DFT results

compound & symmetry & theory & result \\
\hline
BaZn11Al & C2/m & DFT-r2SCAN & unscreened plasma energy of the conduction electrons 5.20 eV; smallest principal value of unscreened ħω_p 4.42 eV; energy of the lowest-lying plasmon 11.63 eV; −ε1/ε2 at 633 nm 0.60; αs (opaque sample) 25 %; daylight transmittance of a 10 nm film 10 % \\
MoAl12 & Im-3 & DFT-r2SCAN & unscreened plasma energy of the conduction electrons 3.76 eV; energy of the lowest-lying plasmon 16.95 eV; −ε1/ε2 at 633 nm 0.24; αs (opaque sample) 30 %; daylight transmittance of a 10 nm film 9 %; average interband contribution to Im(ε) in the 800–2500 nm range 70 \\
SrZn2Ga2 & I4/mmm & DFT-r2SCAN & unscreened plasma energy of the conduction electrons 6.62 eV; smallest principal value of unscreened ħω_p 5.73 eV; energy of the lowest-lying plasmon 12.09 eV; −ε1/ε2 at 633 nm 1.2; αs (opaque sample) 33 %; daylight transmittance of a 10 nm film 35 % \\
Ba2CaAg2 & P4/mbm & DFT-r2SCAN & unscreened plasma energy of the conduction electrons 2.45 eV; smallest principal value of unscreened ħω_p 2.38 eV; energy of the lowest-lying plasmon 7.93 eV; −ε1/ε2 at 633 nm 0.99; αs (opaque sample) 38 %; daylight transmittance of a 10 nm film 53 % \\